Calculated properties

At the DFT-PBE level, AuCuSn8 [C222, orthorhombic] (-1% biaxial strain in the (001) plane) shows a mean atomic volume of 25.1 A^3/atom. According to DFT-PBE, K6ZnTe4 [P63mc] has a ΘD (elastic) of 153.5 K. At the DFT (r2SCAN) level, CdMnTe2 [I-42d, tetragonal] (remark: not the ground state) shows a maximum spin magnetic moment on a single atom of 4.321 Bohr magnetons. According to DFT-PBE, AgAsSe2 [R-3m, rhombohedral] (at 2 GPa) has an average DOS within approximately ±0.2 eV of the Fermi level of 0.116 states/eV per atom.